Calculated properties

## Mg4MnPd15 in P4/mmm
r²SCAN results
per-atom electron population of the occupied Mn(3d) states: 5.4
centre of gravity of the occupied Mn 3d states with respect to the Fermi energy: -3.04 eV
per-atom electron population of the occupied Pd(4d) states: 9.4
centre of gravity of the occupied Pd 4d states with respect to the Fermi energy: -2.59 eV

## Ba4 La1 O12 Pd3 in C2/m
r²SCAN results
B_0: 103 GPa

## C12H9BrClN3O3 in Cc
r2SCAN+rVV10 shifted to the HSE06 gap results
n(589 nm) at 12° from c: 1.77
refractive index along the b axis at 589 nm: 1.83
refractive index at 589 nm for light polarized at 41° to a: 2.16

## Be1 Cs1 F6 Gd1 in P21/m, Gd-155 Mossbauer data
r²SCAN results
gadolinium isomer shift δ_IS (rel. to source in SmPd3 matrix): 0.62 mm/s
gadolinium nuclear quadrupole coupling e²Qq: 3.28 mm/s
V_zz(Gd): 7.45 ×10²¹ V/m²
EFG asymmetry parameter η at the Gd site: 0.84